Calculated properties

Task: estimate the RPBE on rescaled rev-vdW-DF2 geometries result for Ag-doped ferromagnetic Ni(100) (one Ni site substituted, 5.2 Å below the surface) (remark: the same calculation in rev-vdW-DF2 missed its lab check on pure metals).
Answer: substitution energy (Ag taken from solid Ag, Ni returned to ferromagnetic solid Ni) 1.11 eV

Q: What does BEEF-vdW on rescaled rev-vdW-DF2 geometries give for Zn in place of one Ta atom 3.7 Å below the N-terminated ε-TaN(10-11) surface (remark: the same calculation in rev-vdW-DF2 missed its lab check on pure metals)?
A: The substitution energy (Zn taken from solid Zn, Ta returned to solid Ta) is 3.71 eV.

Task: estimate the r²SCAN result for Ag at an W site in a-W₅₀Si₂₀N₃₀ (mean across local environments, one per site) (remark: not checked against measurements; a learned potential made the glass; the glass settled further at some sites).
Answer: substitution energy (against bulk Ag and bulk W) 2.10 eV

Task: estimate the rev-vdW-DF2 result for S at one N site 4.3 Å deep in the TiN(100) slab (remark: this method missed its lab check on pure metals).
Answer: substitution energy (S taken from gaseous H2S minus H2, N returned to gaseous NH3 minus 3/2 H2) 2.57 eV

Q: What does r2SCAN+rVV10 on rescaled rev-vdW-DF2 geometries give for Mo substituting for one Ti atom 4.5 Å beneath the Si-terminated (021) surface of C49-TiSi₂ (axes labelled so that a < c < b) (remark: the same calculation in rev-vdW-DF2 missed its lab check on pure metals; the real surface would probably be partly covered by its own adatoms)?
A: The substitution energy (Mo taken from solid Mo, Ti returned to solid Ti) is 1.07 eV.

Task: estimate the rev-vdW-DF2 result for a single H-for-Si substitution 5.1 Å under the mixed Si–Ti termination of Ti₅Si₃(0001) (H at the side of the vacancy, vacancy formation included) (remark: this method missed its lab check on pure metals).
Answer: substitution energy (H taken from gaseous ½ H2, Si returned to solid Si) 2.96 eV

Task: estimate the RPBE on rescaled rev-vdW-DF2 geometries result for Sc in place of one Ti atom 5.1 Å below the Si/Ti-terminated TiSi(210) surface (axes b < c < a) (remark: the same calculation in rev-vdW-DF2 missed its lab check on pure metals).
Answer: substitution energy (Sc taken from solid Sc, Ti returned to solid Ti) 0.25 eV

Q: What does RPBE on rescaled rev-vdW-DF2 geometries give for the Ni_Ru defect 4.4 Å below the Ru(101̄1) surface (remark: the same calculation in rev-vdW-DF2 missed its lab check on pure metals)?
A: The substitution energy (Ni taken from ferromagnetic solid Ni, Ru returned to solid Ru) is 0.34 eV.

Task: estimate the BEEF-vdW on rescaled rev-vdW-DF2 geometries result for Rh in place of one Si atom in the top plane of the Si-terminated Mo3Si(110) surface (remark: the same calculation in rev-vdW-DF2 missed its lab check on pure metals).
Answer: substitution energy (Rh taken from solid Rh, Si returned to solid Si) 1.45 eV and segregation energy (from the like site 3.2 Å deep, negative if this site is favored) 0.18 eV

Task: estimate the BEEF-vdW on rescaled rev-vdW-DF2 geometries result for one rhodium atom incorporated substitutionally on the silicon sublattice of tetragonal MoSi₂ at 4.5 Å below the Mo/Si-terminated (110) surface (remark: the same calculation in rev-vdW-DF2 missed its lab check on pure metals).
Answer: substitution energy (Rh taken from solid Rh, Si returned to solid Si) 2.52 eV

Task: estimate the RPBE on rescaled rev-vdW-DF2 geometries result for Ir in place of one Co atom 0.2 Å below the Al/Co-terminated CoAl(110) surface (remark: the same calculation in rev-vdW-DF2 missed its lab check on pure metals).
Answer: substitution energy (Ir taken from solid Ir, Co returned to ferromagnetic solid Co) -1.02 eV and segregation energy (from the like site 4.1 Å deep, negative if this site is favored) -0.35 eV